First-principles data

Ir3TiAl4 in P2/m, monoclinic
functional: DFT-LDA
density of states within about 0.2 eV of the Fermi energy: 0.459 states/eV per atom

TiPd6Bi in P4/mmm, tetragonal
functional: DFT (PBEsol)
density of states within about 0.2 eV of the Fermi energy: 0.481 states/eV per atom